Calculated properties

## orthorhombic InCsF4 (Cmcm)
DFT (r2SCAN) results
formation enthalpy: -2.9 eV/atom

## orthorhombic PtLi2Ge2Si (Cmcm)
DFT (r2SCAN) results
formation enthalpy: -0.4 eV/atom

## trigonal Al3Cd2 (P-3m1)
r2SCAN+rVV10 results
formation enthalpy: 0.1 eV/atom

## CsAg(NO3)2 (C2/m)
DFT (r2SCAN) results
formation enthalpy: -0.7 eV/atom

## monoclinic Nb2ThN4 (C2/m)
DFT (r2SCAN) results
formation enthalpy: -1.3 eV/atom

## SrLa3AlTe3 (Pm-3m)
r2SCAN+rVV10 results
formation enthalpy: -1.5 eV/atom

## rhombohedral CsInSe2O6 (R-3m)
DFT (r2SCAN) results
formation enthalpy: -1.4 eV/atom

## hexagonal GaAuMg (P-62m)
DFT (r2SCAN) results
formation enthalpy: -0.4 eV/atom

## Ba4O3I2 (C222)
r2SCAN+rVV10 results
formation enthalpy: -2.6 eV/atom

## orthorhombic Sn2Zr5Si (Cmcm)
DFT (r2SCAN) results
formation enthalpy: -0.7 eV/atom

## cubic zinc hexafluorostannate (Pn-3)
DFT (r2SCAN) results
formation enthalpy: -2.7 eV/atom

## rhombohedral TlNaO2 (R-3m)
DFT (r2SCAN) results
formation enthalpy: -1.2 eV/atom

## tetragonal Ga2BeSe4 (I-4)
DFT (r2SCAN) results
formation enthalpy: -0.8 eV/atom

## tetragonal RuLaNaSi (P4/nmm)
r2SCAN+rVV10 results
formation enthalpy: -0.6 eV/atom

## tetragonal Ga2TeS2 (I41md)
HSE06+D3 results
formation enthalpy: -0.7 eV/atom

## tetragonal thorium oxyselenide (P4/nmm)
r2SCAN+D4 results
formation enthalpy: -3.3 eV/atom